AlGa<sub>2</sub>Rh<sub>3</sub> (space group No. 123), at the lattice parameters of Co<sub>3</sub>Ga<sub>2</sub>Al / HSE / lowest optical phonon at the zone centre (negative if imaginary): 140.2 cm⁻¹
FeCo2In4 (space group I4/mmm) / r²SCAN (remark: doubtful) / lowest optical phonon at the zone centre (negative if imaginary): 37.34 cm⁻¹
AgPt (space group No. 166), at the lattice parameters of PtPd / GGA-PBEsol / lowest optical phonon at the zone centre (negative if imaginary): 99.13 cm⁻¹
Cd<sub>4</sub>SSe<sub>2</sub>Te<sub>3</sub>Zn<sub>2</sub> (space group No. 1), +2% biaxial strain parallel to (100), zero out-of-plane strain / HSE / lowest optical phonon at the zone centre (negative if imaginary): 39.41 cm⁻¹
C<sub>3</sub>MoN<sub>3</sub>Nb<sub>5</sub> (space group No. 156) / PET-OMAD-S (machine-learned potential) / lowest optical phonon at the zone centre (negative if imaginary): 82.19 cm⁻¹
GaIn<sub>2</sub>P<sub>3</sub>Y<sub>6</sub> (space group No. 12) / GGA-PBEsol / lowest optical phonon at the zone centre (negative if imaginary): 50.82 cm⁻¹
As<sub>2</sub>BaZr<sub>2</sub> (space group No. 139) / GGA-PBEsol / lowest optical phonon at the zone centre (negative if imaginary): 73.83 cm⁻¹ / resistivity from phonons at 300 K (in the basal plane): 40.58 μΩ cm / resistivity from phonons at 300 K (along c): 79.36 μΩ cm / electron-phonon coupling constant λ: 0.569 / electrons' mean free path at 300 K: 3.442 nm
barium thiosilicate (Ba<sub>2</sub>SiS<sub>4</sub>) (space group No. 40) / r²SCAN+D3(BJ) / lowest optical phonon at the zone centre (negative if imaginary): 41.12 cm⁻¹ / mean electronic relative permittivity: 4.378 / long-wavelength refractive index (mean over directions): 2.092
Ag<sub>2</sub>In<sub>2</sub>S<sub>3</sub>Se (space group No. 5) / PET-MAD-S 1.6 (machine-learned potential) / lowest optical phonon at the zone centre (negative if imaginary): 14.04 cm⁻¹
Al<sub>2</sub>HfTi (space group No. 123), +4.5% shear deformation between [001] and [110] / HSE / lowest optical phonon at the zone centre (negative if imaginary): 209.5 cm⁻¹
L21 Mn<sub>2</sub>SiV, at a pressure of 7.5 GPa / GGA-PBEsol / lowest optical phonon at the zone centre (negative if imaginary): 255.1 cm⁻¹
wurtzite HgSe (space group P63mc) / GGA-PBEsol / lowest optical phonon at the zone centre (negative if imaginary): 20.30 cm⁻¹
Al<sub>5</sub>As<sub>2</sub>P<sub>3</sub> (space group No. 44) / GGA-PBEsol / lowest optical phonon at the zone centre (negative if imaginary): 78.61 cm⁻¹ / mean electronic relative permittivity: 8.813 / mean lattice thermal conductivity at 300 K: 35.64 W/(m K) / mean lattice thermal conductivity at 300 K with a single isotope of each element: 35.64 W/(m K) / long-wavelength refractive index (mean over directions): 2.969
MgAl2Se4 (space group I-4) / r²SCAN / lowest optical phonon at the zone centre (negative if imaginary): 84.58 cm⁻¹ / mean lattice thermal conductivity at 300 K: 8.634 W/(m K) / lattice thermal conductivity across the c axis at 300 K: 7.788 W/(m K) / lattice thermal conductivity along the c axis at 300 K: 10.32 W/(m K) / mean lattice thermal conductivity at 300 K with a single isotope of each element: 8.999 W/(m K)
η-AuSn4 (space group Ccce), +3% uniaxial strain along [100], other dimensions held / r²SCAN / lowest optical phonon at the zone centre (negative if imaginary): 28.28 cm⁻¹
Mg<sub>2</sub>PbS<sub>3</sub> (space group No. 164), (0001) biaxial strain, ε = -1% / r²SCAN / lowest optical phonon at the zone centre (negative if imaginary): 70.37 cm⁻¹ / mean lattice thermal conductivity at 300 K: 2.487 W/(m K) / lattice thermal conductivity across the c axis at 300 K: 2.597 W/(m K) / lattice thermal conductivity along the c axis at 300 K: 2.268 W/(m K) / mean lattice thermal conductivity at 300 K with a single isotope of each element: 2.503 W/(m K)
CdHgS<sub>2</sub> (space group No. 122), (100) biaxial strain, ε = +1.5% / optB88-vdW / lowest optical phonon at the zone centre (negative if imaginary): 23.01 cm⁻¹
full-Heusler Co<sub>2</sub>GaMn, +3% axial strain in the [111] direction / HSE (remark: doubtful) / lowest optical phonon at the zone centre (negative if imaginary): 155.1 cm⁻¹
lead metaniobate (PbNb<sub>2</sub>O<sub>6</sub>) (space group No. 12) / MACE-MPA-0 (machine-learned potential) / lowest optical phonon at the zone centre (negative if imaginary): 50.80 cm⁻¹
Ge<sub>2</sub>HfMo<sub>5</sub> (space group No. 115) / MACE-MPA-0 (machine-learned potential) / lowest optical phonon at the zone centre (negative if imaginary): 113.7 cm⁻¹
MgCdZn4Se6 (space group Pmm2) / r²SCAN / lowest optical phonon at the zone centre (negative if imaginary): 36.39 cm⁻¹ / mean lattice thermal conductivity at 300 K: 7.558 W/(m K) / mean lattice thermal conductivity at 300 K with a single isotope of each element: 7.854 W/(m K)
Be<sub>2</sub>MgTe<sub>5</sub>Zn<sub>2</sub> (space group No. 160) / PET-OMAD-S (machine-learned potential) / lowest optical phonon at the zone centre (negative if imaginary): 27.67 cm⁻¹ / mean lattice thermal conductivity at 300 K: 9.943 W/(m K) / lattice thermal conductivity across the c axis at 300 K: 12.15 W/(m K) / lattice thermal conductivity along the c axis at 300 K: 5.527 W/(m K) / mean lattice thermal conductivity at 300 K with a single isotope of each element: 10.56 W/(m K)
Cd3Mg2S5 (space group I-4m2) / r²SCAN / lowest optical phonon at the zone centre (negative if imaginary): 45.33 cm⁻¹ / mean lattice thermal conductivity at 300 K: 8.930 W/(m K) / lattice thermal conductivity across the c axis at 300 K: 10.30 W/(m K) / mean lattice thermal conductivity at 300 K with a single isotope of each element: 9.197 W/(m K)
HfMnNiTi (space group No. 99) / PET-OMat-S (machine-learned potential) / lowest optical phonon at the zone centre (negative if imaginary): 102.6 cm⁻¹
indium monosulfide (InS) (space group No. 166) / rev-vdW-DF2 / lowest optical phonon at the zone centre (negative if imaginary): 45.35 cm⁻¹
BiCsKLi (space group No. 160) / PET-OMat-S (machine-learned potential) / lowest optical phonon at the zone centre (negative if imaginary): 48.22 cm⁻¹
GaMg<sub>2</sub>Si (space group No. 38), uniaxial strain ∥ [100]: -2.25%, transverse dimensions constant / HSE / lowest optical phonon at the zone centre (negative if imaginary): 128.7 cm⁻¹
FeKLa<sub>2</sub>O<sub>6</sub> (space group No. 148) / r²SCAN / lowest optical phonon at the zone centre (negative if imaginary): 123.1 cm⁻¹
SnGe2SiS8 (space group P-4) / r²SCAN / lowest optical phonon at the zone centre (negative if imaginary): 64.72 cm⁻¹ / mean electronic relative permittivity: 5.189 / long-wavelength refractive index (mean over directions): 2.278 / birefringence (extraordinary less ordinary index): 0.067
BaScSiF (space group P4/nmm), +1.5% biaxial strain in the (100) plane / HSE / lowest optical phonon at the zone centre (negative if imaginary): 54.55 cm⁻¹
Cd<sub>5</sub>S<sub>3</sub>Te<sub>2</sub> (space group No. 44) / r²SCAN / lowest optical phonon at the zone centre (negative if imaginary): 31.32 cm⁻¹ / mean lattice thermal conductivity at 300 K: 3.874 W/(m K) / mean lattice thermal conductivity at 300 K with a single isotope of each element: 3.932 W/(m K)
Al<sub>3</sub>GaO<sub>12</sub>Y<sub>4</sub> (space group No. 2) / SevenNet-0 (machine-learned potential) / lowest optical phonon at the zone centre (negative if imaginary): 108.6 cm⁻¹